compound  space group  case  theory  remark  result
amorphous In-Zn-O with In:Zn = 5:1  -  O atom (neighbours In at 2.10 Å (which has 5 O), In at 2.11 Å (5 O), In at 2.14 Å (5 O); 1.68 Å from the defect) at an O vacancy (charge +2; the missing O was bonded to 3 In and 1 Zn; nearest metals In at 2.2 Å, In at 2.3 Å, Zn at 2.7 Å, In at 2.7 Å and In at 3.4 Å)  r²SCAN  not checked against measurements; a learned potential made the glass; without the cell's charged background, about 0.2 eV higher per unit of positive charge; with the core hole its sign may differ  O 1s binding energy shift in the initial-state approximation, relative to the O mean in the pristine film 0.20 eV; change in the atom's initial-state O 1s binding energy on introducing the defect 0.54 eV
amorphous InGaZnO4 with 6.9 OH/nm²  -  band of the Mo-O stretch of O bonded to Mo (the lower in wavenumber of 2 such; one mode per cell) at the reacting site after the step O-H* + O-MoO2Cl* → (O)2MoO2* + HCl (earlier: MoO2Cl2 binds at O-H and loses Cl as HCl), 1.2 nm² cell  r²SCAN+rVV10  such values missed their lab check in r2SCAN+rVV10; one small patch, and a learned potential made the glass; the product may have lower forms  vibrational frequency in the harmonic approximation 921 1/cm; ν̃_harm with H replaced by ²H 927 1/cm
unsupported (0001) slab of corundum-type α-Al2O3 (space group R-3c) containing 7 cation layers  -  indexed on a 4.8 × 4.8 × 13.0 Å cell, 2×2 cell, bare, doped with 1 Sc for Al per 78 Å² cell, dopants in the second cation layer  r²SCAN+rVV10  not checked against measurements  avg. effective CN of Sc 6.0; average Sc bond length 2.045 Å; ⟨q_Bader⟩ of Sc 2.08 e; average change in the vectors between bonded atoms far from any dopant 0.00 Å
bare TiO2 anatase (101) surface  -  Cl atom (in ClF2; bonded to 2 F, and to O of the surface) of reacted ClF3 (split into ClF2 (on O) and F (on Ti)), coverage 0.86 per nm²  HSE06 ΔSCF on r²SCAN+rVV10 geometries  not checked against measurements; other products may be lower; less sure, as electrons probably drifted into a level that the hole pulls down  Cl 2p3/2 chemical shift referenced to the chlorine atom bonded to 3 F in the free ClF3 molecule -2.91 eV
bixbyite indium sesquioxide  -  gallium dopant on an indium site paired with a molybdenum dopant on an indium site (GaIn–MoIn), charge +2, spin 1/2, on the In site with 6 O at a mean 2.19 Å and the In site with 6 O at a mean 2.19 Å, about C1 symmetry, nucleus: In with 6 O at 2.15 to 2.35 Å, 3.36 Å from the atom with the most spin  HSE06  -  CQ(¹¹⁵In) 207 MHz; electric field gradient asymmetry parameter 0.32; atomic spin population (Voronoi partitioning) 0.003 electrons; s contribution to the site's PAW-sphere spin magnetisation 0.002 electrons; p-projected spin magnetization within the atom's PAW sphere 0.001 electrons
a bilayer of GaSe-type GaInS2 (S-In-Ga-S from the bottom) on SnS2 in AbC BaaB stacking  -  sites lettered from the bottom, anions in capitals, strained to a common lattice  rev-vdW-DF2  not checked against measurements  valence band edge referenced to the upper vacuum level -6.269 eV; vacuum-aligned CBM (top-side vacuum reference) -5.175 eV
Al3 As4 In1  P-43m  iron dopant on an indium site (FeIn), an ordered alloy  DD-RSH-CAM  less sure for a partly filled d or f shell; this method missed its lab check  (0/-1) defect level above the top of the valence band 0.71 eV; (0/-1) defect level below the bottom of the conduction band 1.54 eV
amorphous Al2SiO5 network  -  reaction Si-O + HCl → Si-Cl + H-O of one molecule with one Si-O bond, at one 1.61 Å bond picked as typical, with the attacked Si bonded to 4 O, and the leaving O to 2 Si at an angle of 144° to the bond  PBE0-D3(BJ) on r²SCAN+rVV10 geometries  a learned potential made the glass  calculated Eg(Γ) before the molecule arrives 6.62 eV; calculated cell bandgap at the Γ point with the molecule adjacent, prior to reaction 6.11 eV; calculated Γ-point band gap of the cell at the transition state 6.41 eV; calculated band gap Eg of the simulation cell (Γ point, product) 6.49 eV
reaction Mo(CO)3(NH3)(g) + e⁻ → Mo(CO)3(g) + NH3⁺(g) + 2e⁻  -  -  CCSD(T)//ωB97X-D3(BJ)  not checked against measurements  thermodynamic threshold energy at 0 K 11.47 eV
an extra Pd atom in amorphous Pd80Si20  -  relaxed from the largest voids, mean over sites  r²SCAN  this method missed its lab check; a learned potential made the glass; some hops end in hardly any well; single hops understate the barrier to diffusion  activation energy of the lowest-barrier elementary jump 0.92 eV
rutile magnesium fluoride  -  iridium dopant on a magnesium site (IrMg)  HSE06  -  PL FWHM (300 K, hole capture, initial charge 0) 0.97 eV
α-Al2O3  R-3c  Ca on Al's site next to Si on Al's site, charge +1, spin 1/2, about C1 symmetry, nucleus: Ca with 6 O at 2.06 to 2.36 Å, part of the defect, 4.07 Å from the atom with the most spin  DD-PBE0 on HSE06 geometries  the isotropic part lacks core polarization  isotropic ⁴³Ca hyperfine coupling a -12.7 MHz; anisotropic ⁴³Ca hyperfine constant b (A∥ = a + 2b) -3.38 MHz